Relaxed structures from a DFT study of a free-standing 0.44 nm diameter [111] nanowire of Ir (Fm-3m); 7 atoms per repeat

They can include metastable forms, forms that only their symmetry keeps from distorting, and reference structures, such as a clean host or a free molecule. Many lattices were held, and may come from another functional.

A wire (7 Ir atoms, spin-polarized), relaxed in r2SCAN:
7
Lattice="6.6725 0 0 0 14.1 0 0 -7.05 12.211" pbc="T F F"
Ir 4.345 4.251 4.76
Ir 2.176 2.946 4.858
Ir 4.377 2.105 6.059
Ir 2.39 5.086 6.17
Ir 6.661 3.145 6.284
Ir 2.267 2.862 7.337
Ir 4.507 4.28 7.27
